Task: estimate the r2SCAN result for tetragonal AlTi$_4$N$_5$ (I4/mmm).
Answer: formation energy -1.79 eV/atom

Task: estimate the r2SCAN result for Sc5Tl3 (I4/mcm).
Answer: formation energy -0.37 eV/atom

Q: What does PBE give for LiMg2In (Pmmn)?
A: The formation energy is -0.17 eV/atom.

Q: What does r²SCAN+rVV10 give for rhombohedral Na$_3$LiPb (R3m)?
A: The formation energy is -0.19 eV/atom.

Task: estimate the r2SCAN result for tetragonal Cu$_2$SiSe$_4$ (I$\bar{4}$2m).
Answer: formation energy -0.29 eV/atom

Q: What does r2SCAN give for tetragonal ZnInGaSe$_4$ (I$\bar{4}$)?
A: The formation energy is -0.76 eV/atom.

Q: What does r²SCAN+rVV10 give for cubic KCaF$_3$?
A: The formation energy is -3.72 eV/atom.

Task: estimate the PBE result for tetragonal LaPtBC (P4/nmm).
Answer: formation energy -0.51 eV/atom